Computed values

We ran r²SCAN+rVV10 on pseudomorphic Fe/Au(111) (2 monolayers) and found that its work function is 3.96 eV, its shortest distance from the first layer to substrate Au is 2.70 Å, its Bader charge per atom of the first layer is 0.32 e, its magnitude of the top layer's Hirshfeld spin moment per atom is 3.09 μB and its top layer's d-band centre relative to the Fermi level is -1.10 eV.
We ran RPBE on rescaled r²SCAN geometries on a free-standing 0.77 nm thick (100) film of nickel monosilicide (Pnma, orthorhombic) (12 atomic layers, both faces Si-terminated and cut 0.87 Å above the next Ni layer, with 5.4 H atoms/nm² adsorbed in an ordered layer on the top face) (remark: this method missed its lab check on elements' work functions) and found that its work function (mean of the top and bottom faces) is 4.78 eV.
We ran r2SCAN meta-GGA on a free-standing 0.71 nm thick (111) film of scandium trialuminide (Pm-3m, cubic) (3 atomic layers, with 3.5 Cl atoms/nm² adsorbed in an ordered layer on the top face) (remark: this method missed its lab check on elements' work functions) and found that its work function (mean of the top and bottom faces) is 4.37 eV.
When an adlayer of Me-amd on Al-terminated RuAl(100) (1.61 nm² cell, Me-amd: N,N'-dimethylacetamidinate) is calculated with rev-vdW-DF2, the work function (2.5 per nm²) is 2.05 eV, the mean Bader charge per adsorbate (2.5 per nm²) is -1.01 e, the work function (3.1 per nm²) is 1.96 eV, the mean Bader charge per adsorbate (3.1 per nm²) is -1.01 e, the work function (3.7 per nm²) is 1.80 eV and the mean Bader charge per adsorbate (3.7 per nm²) is -1.01 e.
When the Mo(321) surface with a 2,4-pentanedionate adlayer (1.67 nm² cell, acac: acetylacetonate) is calculated with rev-vdW-DF2 (remark: a forced packing, past saturation), the work function (4.2 per nm²) is 2.52 eV, the mean Bader charge per adsorbate (4.2 per nm²) is -1.00 e, the work function (4.8 per nm²) is 2.99 eV, the mean Bader charge per adsorbate (4.8 per nm²) is -0.93 e, the work function (5.4 per nm²) is 2.87 eV and the mean Bader charge per adsorbate (5.4 per nm²) is -0.97 e.
When an adsorption layer of CH₃ on the (210) facet of HfSi (silicon termination, cell edges b < c < a) (1.07 nm² cell) is calculated with rev-vdW-DF2, the work function (0.9 per nm²) is 4.01 eV, the mean Bader charge per adsorbate (0.9 per nm²) is -0.69 e, the work function (1.9 per nm²) is 4.87 eV, the mean Bader charge per adsorbate (1.9 per nm²) is -0.53 e, the work function (3.7 per nm²) is 4.80 eV and the mean Bader charge per adsorbate (3.7 per nm²) is -0.55 e.
When an adlayer of iPr-amd on Al-terminated θ-CuAl2(001) (1.83 nm² cell, iPr-amd: N,N'-diisopropylacetamidinate) is calculated with rev-vdW-DF2, the work function (2.2 per nm²) is 2.36 eV and the mean Bader charge per adsorbate (2.2 per nm²) is -1.06 e.
We ran rev-vdW-DF2 on the Ni-terminated (100) surface of δ-phase Ni₂Si with adsorbed N atoms (lattice axes b < a < c) (1.05 nm² cell) and found that its work function (1.0 per nm²) is 5.05 eV, its mean Bader charge per adsorbate (1.0 per nm²) is -1.41 e, its work function (3.8 per nm²) is 5.32 eV and its mean Bader charge per adsorbate (3.8 per nm²) is -1.43 e.